[ωB97X-D3(BJ)] gaseous SnMe3(Me-amd), name: (N,N'-dimethylacetamidinato)trimethyltin: smallest C–Sn–N valence angle = 85 °, maximum C–Sn–N valence angle = 154 °, N–Sn–N angle = 54 °